Calculated properties

Task: estimate the DFT (LDA) result for a neutral zinc-on-platinum antisite (Zn<sub>Pt</sub>) in Zn<sub>4</sub>PdPt<sub>2</sub> (space group I4/mmm, #139) (28-atom host supercell).
Answer: density of states within about 0.4 eV of the Fermi level 0.297 states/eV per atom

Q: What does DFT-HSE06 give for Ba2PdPtS12 (space group P-1)?
A: The energy of formation is -0.7 eV per atom.

Task: estimate the HSE12+SOC result for a (11-20)-oriented surface of Al<sub>3</sub>InP<sub>2</sub>As<sub>2</sub> (space group R3m, #160) (10.0 Å thick).
Answer: ionization potential 6.0 eV

Q: What does vdW-DF-C09 give for CuHg2GaSe4 (space group Fmm2)?
A: The theoretical band gap is 0.0 eV.

Q: What does DFT-r2SCAN give for a neutral bismuth-on-manganese antisite (Bi<sub>Mn</sub>) in BiMn<sub>2</sub>Te (space group P-6m2, #187) (32-atom host supercell) (remark: doubtful: it relaxed to a cell whose proportions differ from the given one's by over 8%)?
A: The density of states within about 0.4 eV of the Fermi level is 0.417 states/eV per atom, the spin polarisation near the Fermi level is 15.83 %, the net spin moment of the cell is 65.44 μB and the largest spin moment on one atom is 4.505 μB.

Task: estimate the optB86b-vdW result for Hf<sub>3</sub>Ge<sub>2</sub> (space group P4/mbm, #127).
Answer: density of states within about 0.4 eV of the Fermi level 0.670 states/eV per atom

Task: estimate the vdW-DF3-opt1 result for Al<sub>11</sub>RhCa (space group P-1, #2).
Answer: density of states within about 0.4 eV of the Fermi level 0.369 states/eV per atom

Q: What does DFT-r2SCAN give for CoMoV<sub>2</sub> (space group Fm-3m, #225)?
A: The density of states within about 0.4 eV of the Fermi level is 0.771 states/eV per atom, the spin polarisation near the Fermi level is 42.77 % and the largest spin moment on one atom is 1.361 μB.

Task: estimate the r2SCAN+SOC result for a (100)-oriented surface of NbVO<sub>4</sub> (space group Cmm2, #35) (6.6 Å thick).
Answer: density of states within about 0.2 eV of the Fermi level 0.175 states/eV per atom, largest spin moment on one atom 1.499 μB and largest orbital moment on one atom, in size 0.025 μB

Task: estimate the MACE-MPA-0 (machine-learned potential) result for a tellurium-on-selenium substitution (Te<sub>Se</sub>) (site 1 of 2) in Sc<sub>5</sub>SbSe<sub>4</sub> (space group C2/m, #12) (site fraction 1/12).
Answer: substitution energy 0.9 eV

Task: estimate the DFT-r2SCAN result for RhHfGe (space group P-62m, #189).
Answer: volume 16 Å³ per atom

Task: estimate the DFT-HSE06 result for a tin-on-arsenic substitution (Sn<sub>As</sub>) (6-fold site) in BaAs<sub>2</sub>O<sub>6</sub> (space group C2/c, #15) (site fraction 1/8).
Answer: theoretical widest gap near the Fermi level 4.601 eV, theoretical gap between filled and empty levels 0.000 eV, net spin moment of the cell 1 μB and largest spin moment on one atom 0.137 μB